DFT results

crystal  symmetry  method  mean interband ε2 from 800 to 2500 nm
Ni3PtAl4  P4/mmm  r²SCAN  14
Pt3IrS8  R-3m, #166  r2SCAN+rVV10  7.7